Simulation summary

With TM, we obtain for HfSnTe₄ (C2/m) (remark: doubtful: it includes the strain energy of another functional's geometry) a ΔE<sub>f</sub> of -0.48 eV/atom.
With r2SCAN, we obtain for MgNiPt<sub>2</sub> (P4/mmm) (spins ferromagnetic) a ΔE<sub>f</sub> of -0.52 eV/atom.
With SCAN, we obtain for O<sub>4</sub>TaV (Pmn2<sub>1</sub>) (remark: doubtful: it includes the strain energy of another functional's geometry) a ΔE<sub>f</sub> of -2.93 eV/atom.
Calculations on TiHf2VO8 (C222) with PBEsol yield a ΔE<sub>f</sub> of -3.08 eV/atom.
With PBEsol, we obtain for Co<sub>3</sub>FeMn<sub>4</sub> (Pmmm) a ΔE<sub>f</sub> of 0.04 eV/atom.
With MACE-MPA-0 (machine-learned potential), we obtain for CoNiP<sub>2</sub>Sr (F222) (F222 order) a ΔE<sub>f</sub> of -0.81 eV/atom.
Calculations on H<sub>3</sub>Li<sub>3</sub>MoO<sub>3</sub> (R3) with PBEsol yield a ΔE<sub>f</sub> of -1.25 eV/atom.
With PBEsol, we obtain for Cu<sub>2</sub>FeIr<sub>9</sub> (P4/mmm) a ΔE<sub>f</sub> of 0.14 eV/atom.
With SCAN, we obtain for HfPdRuGa (F-43m) (remark: doubtful: it includes the strain energy of another functional's geometry) a ΔE<sub>f</sub> of -0.70 eV/atom.
Calculations on Cu<sub>4</sub>P<sub>5</sub>U<sub>2</sub> (I4/mmm) with PET-OMat-S (machine-learned potential) yield a ΔE<sub>f</sub> of -0.51 eV/atom.
Calculations on C<sub>3</sub>Cr<sub>2</sub>Mo<sub>2</sub> (C2/m) with OFR2 yield a ΔE<sub>f</sub> of -0.07 eV/atom.
With r²SCAN+rVV10, we obtain for NiSr<sub>3</sub> (P6<sub>3</sub>22) a ΔE<sub>f</sub> of 0.06 eV/atom.
With LDA, we obtain for TaRu5Al4 (P4/mmm) (remark: doubtful: it includes the strain energy of another functional's geometry) a ΔE<sub>f</sub> of -0.63 eV/atom.
Calculations on Cr<sub>3</sub>N<sub>4</sub>V<sub>4</sub>W (Amm2) with MACE-MPA-0 (machine-learned potential) yield a ΔE<sub>f</sub> of -0.72 eV/atom.
Calculations on BaCdGa<sub>2</sub>Pt (I-4m2) with PET-OMat-S (machine-learned potential) yield a ΔE<sub>f</sub> of -0.48 eV/atom.
Calculations on Co<sub>2</sub>Sn<sub>4</sub>Y<sub>3</sub> (P-6) with r²SCAN+rVV10 yield a ΔE<sub>f</sub> of -0.56 eV/atom.